Formula & Symmetry & System & Method & Remark & Result \\
\hline
bare GaAs(110) & - & band of the Hf-Cl stretch of Cl bonded to Hf (the higher in wavenumber of 2 such; one mode per cell) at the reacting site after the step HfCl4 → HfCl3* + Cl*, 1.4 nm² cell & DFT-PBEsol & the product may have lower forms & harmonic wavenumber 404 cm-1 \\
bare ruthenium(0001) versus amorphous TiO$_{2}$, OH coverage 4.1 nm⁻² & - & initial uptake of bis(ethylcyclopentadienyl)ruthenium after the inhibitor butanal (100 Pa; a layer with a one-molecule gap in each cell wherever it stays), P$_{prec}$ = 10 Pa & transition-state theory on r2SCAN+rVV10 (no better than guessing on published processes) & this method missed its lab check on sticking probabilities; first steps on ideal surfaces, not a film's selectivity; one patch of a glass that a learned potential made; the limits are for a further step that takes 1 s or no time; this approach missed its lab check on selectivity; uptake on Ru(0001) may be too high; uptake on TiO2 is rough & lower limit of log10 of the uptake rate on Ru(0001) over that on TiO2 (150 °C) 0.0; upper limit of log10 of the uptake rate on Ru(0001) over that on TiO2 (150 °C) 13.8 \\
one Ru atom on free-standing pristine monolayer GaSe & - & - & rev-vdW-DF2 on r2SCAN+rVV10 geometries & not checked against measurements & barrier to pass through the sheet from its deepest site 3.77 eV \\
acetylacetone (enol) adsorbed on bare Pd(111) & - & coverage 0.95 per nm², intact & r2SCAN+rVV10 & - & shortest bond from adsorbate C to surface Pd 2.19 Å; shortest bond from adsorbate O to surface Pd 2.17 Å; largest change in C-O bond length on adsorption 0.063 Å; largest change in C-C bond length on adsorption 0.054 Å; largest change in O-H bond length on adsorption -0.036 Å \\
Mn at the Rh/β-Si$_{3}$N$_{4}$ coincidence phase boundary, (111) plane of Rh against (0001) plane of β-Si$_{3}$N$_{4}$ & - & substituting at the Rh site of greatest compression, areal density one solute per 1.56 nm², 25:3 cell matching, rotation angle 30°, Si$_{3}$N$_{4}$ in-plane strains of 2% and 2% & DFT-r2SCAN & not checked against measurements; an idealized interface, with no sites tried inside the Si3N4 & segregation energy from a substitutional site in bulk Rh (negative if bound) -0.19 eV \\
NH$_{2}$/NH-terminated a-Si$_{3}$N$_{4}$ (4.3 NH$_{2}$ nm⁻², 4.3 NH nm⁻²) & - & Sn atom (bonded to 4 N, and to N of the surface) of intact adsorbed Sn(NMe2)4, adsorbed at a surface density of 0.86 × 10¹⁴ per cm² & r2SCAN ΔSCF on r2SCAN+rVV10 geometries & not checked against measurements; one small patch, and a learned potential made the glass; the surface is metastable, as it has a lower form; partly dissociated, with a bond stretched by over 18%; a bond of the surface opens; less sure, as electrons probably drifted into a level that the hole pulls down & core-level Sn 3d5/2 binding-energy shift (relative to Sn bonded to 4 N in gaseous Sn(NMe2)4) -0.50 eV; final-state (screening) part of the Sn 3d5/2 shift (relative to Sn bonded to 4 N in gaseous Sn(NMe2)4) -1.02 eV \\
TiO$_{2}$:P,N (rutile, 2 P_Ti + 2 N_O in 8 f.u.) & - & energetically preferred among sampled configurations, mechanically free, C2 structure & HSE06 on r2SCAN+rVV10 geometries & not checked against measurements; the rutile cell is partly reconstructed & calculated band gap 3.68 eV \\
V_O near the interface of orthorhombic Hf$_{0.5}$Zr$_{0.5}$O$_{2}$ with its (100) face on amorphous SiO$_{2}$ & - & 1.8 Å into the orthorhombic Hf0.5Zr0.5O2 from interface 1, total charge 0, reaction: the O vacancy + H2 → 2 H on its cations & DFT-HSE06 & one path at one site in one model; an end point may not be fully relaxed; more than one step, with one saddle converged; not checked against measurements & forward barrier 0.49 eV \\
bare Pt(111) & - & one impact of a neutral 6.8 eV Xe atom, incident at 45° from the normal, on a line that passes 1.30 Å from Pt at the top and 0.93 Å from Pt at the top, slab at 0 K, depths below the host's highest atom, negative above it & r2SCAN molecular dynamics & one trajectory, not a mean & gain in potential energy (at 1.3 fs) -0.06 eV; gain in potential energy (at 24 fs) -0.10 eV; gain in potential energy (at 44.4 fs) -0.13 eV; gain in potential energy (at 64.9 fs) -0.04 eV; gain in potential energy (at 85.6 fs) 0.39 eV; gain in potential energy (at 107.5 fs) 1.50 eV \\
gas-phase reaction PbF4 → PbF3 + F & - & - & PBE0-D3(BJ) & - & Pb-F distance to the leaving ligand in the reactant 1.972 Å; total Wiberg-Mayer bond order to the leaving ligand 0.66; relaxed force constant of the bond that breaks 367 N/m; Bader charge on the leaving ligand in the reactant -0.60 e; electronic dissociation energy to unrelaxed fragments 298 kJ/mol \\
non-resonant production of the Os⁺/S⁻ ion pair by electron impact on gaseous OsS & - & - & r2SCAN-D4//ωB97X-D3(BJ) & not checked against measurements; includes a large, rough spin-orbit shift & thermochemical threshold energy at 0 K 10.40 eV \\
monoclinic HfO2 & P21/c & C on O's site next to F on O's site, charge 0, spin 1/2, on the O site with 4 Hf at a mean 2.20 Å and the O site with 3 Hf at a mean 2.08 Å, about C1 symmetry, nucleus: O with 4 Hf at 2.13 to 2.27 Å, 2.75 Å from the atom with the most spin & PBEsol on HSE06 geometries & this charge is never the stable one & isotropic ¹⁷O hyperfine coupling a -11.0 MHz; axial ¹⁷O hyperfine coupling b (A∥ = a + 2b) -6.88 MHz; net spin on the atom (in its Voronoi cell) 0.046 electrons \\
gas-phase dissociation Co(iPr-amd) → Co + iPr-amd & - & iPr-amd: N,N'-diisopropylacetamidinato & B2GP-PLYP-D3(BJ)//ωB97X-D3(BJ) & not checked against measurements; spin-contaminated; an electronic state is unsure & bond dissociation energy at 0 K 2.66 eV \\
Cl loss from Ta(NH)Cl$_{3}$* to give Ta(NH)Cl$_{2}$* and Cl* on the N-terminated (10$\bar{1}$1) facet of epsilon-TaN & - & - & harmonic transition-state theory on optB88-vdW//rev-vdW-DF2 & the same calculation in rev-vdW-DF2 missed its lab check on barriers; no saddle, as the path falls straight to the products & log10 of the forward rate constant in s⁻¹ (200 °C) 13.0; log10 of the forward rate constant in s⁻¹ (300 °C) 13.1; log10 of the forward rate constant in s⁻¹ (400 °C) 13.1; log10 of the backward rate constant in s⁻¹ (300 °C, per site at unit coverages) 3.9 \\
the gas-phase reaction MoHCl4 → MoCl3 + HCl & - & - & ωB97M-V//PBE0-D3(BJ) & not checked against measurements & reaction enthalpy at 298 K 16.1 kJ/mol; Gibbs energy of reaction at 298 K and 1 bar -26 kJ/mol; Gibbs energy of reaction at 500 K and 1 bar -56 kJ/mol; Gibbs energy of reaction at 700 K and 1 bar -85 kJ/mol \\
gaseous AlCl3(NCMe) & - & name: (acetonitrile)trichloroaluminium & ωB97X-D3(BJ) & - & zero-point energy 1.434 eV \\
surface step Al(Me-amd)(C$_{2}$H$_{5}$)$_{2}$(ads) → Al(Me-amd)(C$_{2}$H$_{5}$)(ads) + C$_{2}$H$_{5}$(ads) on the Al/Ni termination of NiAl(110) & - & Me-amd: N,N'-dimethylacetamidinate & harmonic transition-state theory on RPBE//rev-vdW-DF2 & the reactant is unbound in this method, so this means little & log10 of the forward rate constant in s⁻¹ (200 °C) 10.4; log10 of the forward rate constant in s⁻¹ (300 °C) 10.9; log10 of the forward rate constant in s⁻¹ (400 °C) 11.3 \\
InGaZnO$_{4}$ (amorphous, low density, 5.53 g/cm³) & - & Zn atom (bonded to 4 O; 2.36 Å from the defect) at interstitial H (charge -1; as a hydroxyl; nearest metals Zn at 2.4 Å, Zn at 2.4 Å, Ga at 2.5 Å, In at 2.9 Å and Ga at 2.9 Å) & HSE06 on r2SCAN geometries & such values missed their lab check; a learned potential made the glass; metals trap two of the electrons, and in HSE06 such forms are almost never as stable as charge +1; includes a lasting rearrangement of the glass & quadrupole coupling C_Q of ⁶⁷Zn 30.2 MHz \\
monoclinic ZrO$_{2}$ & P2$_{1}$/c & Zr vacancy (V$_\text{Zr}$), charge -3, spin 1/2, about C1 symmetry, nucleus: Zr with 7 O at 2.07 to 2.25 Å, 3.2 Å from the atom with the most spin & r2SCAN on HSE06 geometries & this charge is never the stable one & quadrupole coupling eQVzz/h of ⁹¹Zr -19.9 MHz; net spin on the atom (in its Voronoi cell) -0.003 electrons \\
MoS$_{2}$ & P6$_{3}$/mmc & 2H, uniaxial tensile stress along [2$\bar{1}$$\bar{1}$0] & r2SCAN+rVV10 & the structure may change to another form before the highest stress & transverse strain (perpendicular to the load and to [0001], at 20% tensile strain) -7.9 %; transverse strain (perpendicular to the load and to [0001], at 22.5% tensile strain) -9.7 %; transverse strain (perpendicular to the load and to [0001], at 25% tensile strain) -11.9 % \\
gas-phase reaction RhCp(C2H4)2 + NH3 → Rh(NH2)(C2H4)2 + CpH & - & - & CCSD(T)//PBE0-D3(BJ) & not checked against measurements & reaction enthalpy at 298 K 215.4 kJ/mol \\
WC & P$\bar{6}$m2 & self-supporting film (orientation (11$\bar{2}$0), thickness 1.17 nm), number of atomic layers N = 8 & PBEsol on rescaled r2SCAN geometries & functionals differ widely on its moments & density of states at the Fermi level 0.345 states/(eV atom) \\
the gas-phase dissociation Ta(NtBu)(OH)⁻ → Ta(NtBu)⁻ + OH & - & - & ωB97M-V//ωB97X-D3(BJ) & not checked against measurements & dissociation energy at 0 K 5.67 eV \\
bilayer-stepped 4H-SiC(000$\bar{1}$), otherwise H-saturated & - & reaction SiCl3CH3(g) → SiCl2CH3* + Cl* (dissociative adsorption; SiCl2CH3 goes to the C atom and Cl to the Si atom) at an atom of a step's edge and a top atom bonded to it (bare Si and bare C), slab model with a 2.62 nm² lateral cell & r2SCAN+rVV10 & - & Bader charge of the reacting C atom at the transition state -2.77 e; Bader charge of the reacting Cl atom at the transition state -0.77 e \\